Computed values

Sr2NpSe4 [#55] by r2SCAN+rVV10 -> computed E_g 1.2 eV
C10H10BaO8S2 [C2/c] by HSE -> computed E_g 3.8 eV
Hf5ZrN3 [#12] by HSE -> computed E_g 0.0 eV
FeIr6Ga5 [#71] by r²SCAN -> computed E_g 0.0 eV
La2Co2O5 [#62] by HSE -> computed E_g 3.3 eV
Hf2ON2 [#1] by HSE -> computed E_g 3.2 eV
Y3Ga5SnO14 [P321] by HSE -> computed E_g 5.1 eV
ZrAl4C4 [#164] by HSE -> computed E_g 0.0 eV
MgMnTaO6 [#102] by HSE -> computed E_g 0.1 eV
Li2CaGeSe4 [#121] by HSE -> computed E_g 2.1 eV
La2NiRh [#11] by r²SCAN -> computed E_g 0.0 eV
Ta2IrPd6 [#12] by r²SCAN -> computed E_g 0.0 eV
SrPS4 [#2] by HSE -> computed E_g 3.1 eV
NiMn5Br12 [#12] by HSE -> computed E_g 3.2 eV
C18H12CuIN6S2 [#2] by HSE -> computed E_g 2.0 eV
C6H10EuN3O11P2 [#15] by HSE -> computed E_g 3.0 eV
LaSc2P3 [P-3m1] by r²SCAN -> computed E_g 0.0 eV
Gd5C6Cl3 [#12] by HSE -> computed E_g 0.0 eV
CsK2AlF6 [#14] by HSE -> computed E_g 8.3 eV
C14H14N4O3 [P-1] by HSE -> computed E_g 2.2 eV
La6RhGe2S14 [#1] by HSE -> computed E_g 1.6 eV
Na2MnAlS4 [I-4] by HSE -> computed E_g 1.7 eV
Ag5PdTe6 [#12] by r2SCAN+rVV10 -> computed E_g 0.0 eV
CaMg2Ni [#63] by r²SCAN -> computed E_g 0.0 eV